Simulation summary

We ran LDA on La-substituted wurtzite GaN (16.7% cation-site substitution) ((0001)-oriented film at +3% biaxial strain, single Ga<sub>40</sub>La<sub>8</sub>N<sub>48</sub> special quasirandom structure) (remark: not checked against measurements) and found that its longitudinal wave velocity along the c axis at constant electric displacement is 6.68 km s⁻¹. When Gd-substituted wurtzite GaN (33.3% cation-site substitution) ((0001)-oriented film at -2% biaxial strain, single Ga<sub>32</sub>Gd<sub>16</sub>N<sub>48</sub> special quasirandom structure) is calculated with LDA (remark: not checked against measurements), the longitudinal wave velocity along the c axis at constant electric displacement is 6.01 km s⁻¹. We ran r²SCAN+rVV10 on wurtzite-type ZnO with lithium substituted on 16.7% and boron on 16.7% of the cation sites (zero stress, one Zn<sub>32</sub>Li<sub>8</sub>B<sub>8</sub>O<sub>48</sub> special quasirandom structure (SQS)) (remark: not checked against measurements) and found that its longitudinal wave velocity along the c axis at constant electric displacement is 5.93 km s⁻¹. We ran GGA-PBEsol on wurtzite Al0.83Sc0.17N with Y on 4.17% of the cation sites (stress-free, one quasi-random Al38Sc8Y2N48 cell) and found that its longitudinal wave velocity along the c axis at constant electric displacement is 9.17 km s⁻¹. We ran r²SCAN on Lu-substituted wurtzite Ga<sub>0.75</sub>Sc<sub>0.25</sub>N (12.5% cation-site substitution) (zero stress, one Ga<sub>30</sub>Sc<sub>12</sub>Lu<sub>6</sub>N<sub>48</sub> special quasirandom structure (SQS)) (remark: not checked against measurements) and found that its longitudinal wave velocity along the c axis at constant electric displacement is 6.28 km s⁻¹. When In-substituted wurtzite AlN (16.7% cation-site substitution) ((0001)-oriented film at +3% biaxial strain, single Al<sub>40</sub>In<sub>8</sub>N<sub>48</sub> special quasirandom structure) is calculated with GGA-PBEsol (remark: not checked against measurements), the longitudinal wave velocity along the c axis at constant electric displacement is 8.73 km s⁻¹. We ran r²SCAN on wurtzite-type AlN with zinc substituted on 8.33% and silicon on 8.33% of the cation sites ((0001)-oriented film at -3% biaxial strain, single Al<sub>40</sub>Zn<sub>4</sub>Si<sub>4</sub>N<sub>48</sub> special quasirandom structure) (remark: not checked against measurements) and found that its longitudinal wave velocity along the c axis at constant electric displacement is 11.31 km s⁻¹. When wz-AlN ((0001) layer biaxially strained by -2%) is calculated with LDA (remark: not checked against measurements), the longitudinal wave velocity along the c axis at constant electric displacement is 11.48 km s⁻¹. When Gd-substituted wurtzite AlN (16.7% cation-site substitution) (zero stress, one Al<sub>40</sub>Gd<sub>8</sub>N<sub>48</sub> special quasirandom structure (SQS)) is calculated with GGA-PBEsol, the longitudinal wave velocity along the c axis at constant electric displacement is 8.20 km s⁻¹. We ran r²SCAN+rVV10 on wurtzite-type GaN with zinc substituted on 8.33% and germanium on 8.33% of the cation sites (zero stress, one Ga<sub>40</sub>Zn<sub>4</sub>Ge<sub>4</sub>N<sub>48</sub> special quasirandom structure (SQS)) (remark: not checked against measurements) and found that its longitudinal wave velocity along the c axis at constant electric displacement is 8.02 km s⁻¹. We ran r²SCAN on w-Al<sub>0.67</sub>Sc<sub>0.33</sub>N with 6.25% Ge and 2.08% compensating vacancies on the cation sublattice (zero stress, one Al<sub>28</sub>Sc<sub>16</sub>Ge<sub>3</sub>N<sub>48</sub> special quasirandom structure (SQS)) and found that its longitudinal wave velocity along the c axis at constant electric displacement is 8.49 km s⁻¹. We ran LDA on Gd-substituted wurtzite AlN (8.33% cation-site substitution) ((0001)-oriented film at 0% biaxial strain, single Al<sub>44</sub>Gd<sub>4</sub>N<sub>48</sub> special quasirandom structure) (remark: not checked against measurements) and found that its longitudinal wave velocity along the c axis at constant electric displacement is 9.41 km s⁻¹. We ran GGA-PBEsol on Zn-substituted wurtzite BeO (16.7% cation-site substitution) (zero stress, one Be<sub>40</sub>Zn<sub>8</sub>O<sub>48</sub> special quasirandom structure (SQS)) (remark: not checked against measurements) and found that its longitudinal wave velocity along the c axis at constant electric displacement is 10.28 km s⁻¹. When wurtzite Al0.75Sc0.25N with La on 2.08% of the cation sites (stress-free, one quasi-random Al35Sc12LaN48 cell) is calculated with r²SCAN, the longitudinal wave velocity along the c axis at constant electric displacement is 9.18 km s⁻¹. We ran GGA-PBEsol on wurtzite-type AlN with magnesium substituted on 8.33% and silicon on 8.33% of the cation sites ((0001)-oriented film at -1% biaxial strain, single Al<sub>40</sub>Mg<sub>4</sub>Si<sub>4</sub>N<sub>48</sub> special quasirandom structure) (remark: not checked against measurements) and found that its longitudinal wave velocity along the c axis at constant electric displacement is 10.82 km s⁻¹. We ran LDA on wurtzite AlN with B on 8.33% of the cation sites ((0001) film at +2% biaxial strain, one quasi-random Al44B4N48 cell) (remark: not checked against measurements) and found that its longitudinal wave velocity along the c axis at constant electric displacement is 10.64 km s⁻¹. When wurtzite-type AlN with calcium substituted on 8.33% and hafnium on 8.33% of the cation sites ((0001)-oriented film at -2% biaxial strain, single Al<sub>40</sub>Ca<sub>4</sub>Hf<sub>4</sub>N<sub>48</sub> special quasirandom structure) is calculated with LDA (remark: not checked against measurements), the longitudinal wave velocity along the c axis at constant electric displacement is 9.07 km s⁻¹. When Lu-substituted wurtzite AlN (33.3% cation-site substitution) ((0001)-oriented film at 0% biaxial strain, single Al<sub>32</sub>Lu<sub>16</sub>N<sub>48</sub> special quasirandom structure) is calculated with GGA-PBEsol (remark: not checked against measurements), the longitudinal wave velocity along the c axis at constant electric displacement is 6.40 km s⁻¹. When wurtzite Al0.75Sc0.25N with Y on 4.17% of the cation sites (stress-free, one quasi-random Al34Sc12Y2N48 cell) is calculated with r²SCAN+rVV10, the longitudinal wave velocity along the c axis at constant electric displacement is 9.07 km s⁻¹. We ran LDA on wurtzite AlN with Mg on 8.33% of the cation sites and Hf on 8.33% of the cation sites ((0001) film at 0% biaxial strain, one quasi-random Al40Mg4Hf4N48 cell) (remark: not checked against measurements) and found that its longitudinal wave velocity along the c axis at constant electric displacement is 8.97 km s⁻¹. We ran r²SCAN+rVV10 on wurtzite GaN with 16.7% Sc on the cation sublattice, the Sc atoms occupying only every other basal plane (relaxed lattice, Ga<sub>40</sub>Sc<sub>8</sub>N<sub>48</sub> simulation cell) (remark: not checked against measurements) and found that its longitudinal wave velocity along the c axis at constant electric displacement is 7.71 km s⁻¹. When wurtzite-type GaN with beryllium substituted on 16.7% and zirconium on 16.7% of the cation sites (zero stress, one Ga<sub>32</sub>Be<sub>8</sub>Zr<sub>8</sub>N<sub>48</sub> special quasirandom structure (SQS)) is calculated with LDA (remark: not checked against measurements), the longitudinal wave velocity along the c axis at constant electric displacement is 7.36 km s⁻¹. We ran r²SCAN on Lu-substituted wurtzite GaN (8.33% cation-site substitution) ((0001)-oriented film at -2% biaxial strain, single Ga<sub>44</sub>Lu<sub>4</sub>N<sub>48</sub> special quasirandom structure) (remark: not checked against measurements) and found that its longitudinal wave velocity along the c axis at constant electric displacement is 7.57 km s⁻¹. We ran HSE06 on wurtzite AlN with Zn on 6.25% of the cation sites and compensating vacancies on 2.08% of the N sites (stress-free, one quasi-random Al45Zn3N47 cell) and found that its longitudinal wave velocity along the c axis at constant electric displacement is 10.55 km s⁻¹.